PET-MAD-S 1.6+D3(BJ) (machine-learned potential) predicts that HfZr3O8 (space group I-42m) has a volume of 11.1 Å³ per atom.
PET-OMat-S (machine-learned potential) predicts that tetragonal Ta₈Cd (space group I4/mmm) has a volume of 18.5 Å³ per atom.